| Compound | Space group | Theory | m$_e$* [m0] |
|---|---|---|---|
| RbHClF | Ima2 | r2SCAN | 0.48 |